{"compound": "amorphous Al2O3 between Mo(110) electrodes with 6.2 more O per nm²", "system": "model's 3 Mo atoms bonded to eight Mo and two O in the electrode in a stack", "method": "PBEsol on r²SCAN geometries", "remark": "atoms' shifts narrowly missed their lab check; one small model of the interface; the stack has a lower, rebuilt form", "mean initial-state Mo 3d binding-energy shift (relative to the mean line inside the electrode) [eV]": 0.28, "lowest initial-state Mo 3d binding-energy shift (relative to the mean line inside the electrode) [eV]": 0.22, "highest initial-state Mo 3d binding-energy shift (relative to the mean line inside the electrode) [eV]": 0.32}
{"compound": "monoclinic HfO2(010) between Mo(110) electrodes with 5.6 more O per nm²", "system": "model's 3 Mo atoms bonded to seven Mo and three O in the electrode in a stack", "method": "PBEsol on r²SCAN geometries", "remark": "atoms' shifts narrowly missed their lab check; one small model of the interface", "mean initial-state Mo 3d binding-energy shift (relative to the mean line inside the electrode) [eV]": 0.53, "lowest initial-state Mo 3d binding-energy shift (relative to the mean line inside the electrode) [eV]": 0.44, "highest initial-state Mo 3d binding-energy shift (relative to the mean line inside the electrode) [eV]": 0.58}